## PbMg2ZnSeTe3 (space group Amm2)
r²SCAN results
cell volume per atom: 27 A^3/atom

## Sr2SeI2 (space group P-3m1)
r²SCAN+D4 results
cell volume per atom: 39 A^3/atom